Within r2SCAN+rVV10, BeRbF$_3$ (space group #62) is found to have a magnetization M of 0.0 μB per atom.

Within HSE06, LiCuO (space group I4/mmm) is found to have a theoretical minimum vertical gap between the valence and conduction bands of 3.06 eV, a mass density of 4.19 g cm⁻³ and an energy above the convex hull of competing phases of -17 meV atom⁻¹.

Within r²SCAN, Nb$_4$MnN$_5$ (space group #166) is found to have a largest atom-resolved magnetic moment of 3.39 Bohr magnetons, a magnetic polarization J of 0.00 T, an absolute DOS spin polarization at E$_F$ of 0.0 % and an energy of the lowest non-ferromagnetic order relative to the ferromagnetic state of -77 meV per magnetic atom.

AgAsSe2 (space group R-3m) was studied in HSE06, where its theoretical minimum vertical gap between the valence and conduction bands equals 1.25 eV. When AgAsSe2 (rocksalt (B1), Fm-3m) is measured, the band gap is 0.9 eV.